Q: What does a mean-field microkinetic model on RPBE//rev-vdW-DF2 (worse than guessing on published processes) give for thermal atomic layer deposition of rhodium on Rh(100) from (1,3-butadiene)(cyclopentadienyl)rhodium with N2H4 as the co-reactant (doses: 10 Pa for 2 s then 100 Pa for 10 s, with 5 s purges) (remark: this model missed its lab check; the precursor already loosens a ligand as it lands; the model has no sink for the precursor's carbon, so any that stays limits growth; saturation is unsure, as dense layers rebuild the surface; no growth of Rh, with solid C favoured; that may be false, as this functional puts deposition too far uphill)?
A: The net Rh growth per cycle (100 °C) is 0.00 atoms/nm², the net Rh growth per cycle (200 °C) is 0.00 atoms/nm², the net Rh growth per cycle (300 °C) is 0.00 atoms/nm² and the net Rh growth per cycle (400 °C) is 0.019 atoms/nm².